Computed values

- orthorhombic ZrNb2B4 (Immm, no. 71): DFT (r2SCAN) C11 555 GPa, C12 152 GPa, C13 94.9 GPa, C22 472 GPa, C23 139 GPa, C33 558 GPa
- Y3IrI3 (P21/m): r²SCAN+rVV10 C44 21.5 GPa, C55 14.3 GPa, C66 16.8 GPa, C15 -5.6 GPa, C25 -1.0 GPa, C35 -4.9 GPa
- tetragonal Ba4SrMg5 (P4/mmm, no. 123): DFT (r2SCAN) C11 24.1 GPa, C12 13.8 GPa, C13 13.8 GPa, C33 24.8 GPa, C44 18.0 GPa, C66 18.5 GPa
- monoclinic Sr3Pt4Zn7 (C2/m, no. 12): DFT (r2SCAN) C11 100 GPa, C12 58.6 GPa, C13 40.2 GPa, C22 111 GPa, C23 62.6 GPa, C33 112 GPa